Calculated properties

PET-OMat-S (machine-learned potential) run on GePb2C2Sn [I-4m2] (remark: without LO-TO splitting) finished: highest Γ-point phonon frequency = 538 cm-1
HISS run on C6H4N2O4 [P21/c], pressurized to 1.5 GPa finished: theoretical band gap = 3.65 eV
AM05 run on NiRhAl2 [Fm-3m] finished: min. optical phonon freq. at Γ (imag. as negative) = 177.9 cm-1
hybrid DFT (HSE06) run on KRb3Li4Te4 [I4mm], (001)-plane biaxial strain: -1% finished: cell length a = 6.884 angstrom, c lattice constant = 15.97 angstrom, density = 3.659 g/cm³, mean nearest-neighbor separation = 3.111 angstrom, shortest center-to-vertex distance in the Rb coordination polyhedron = 3.634 angstrom, first-shell Rb bond distance (max.) = 3.794 angstrom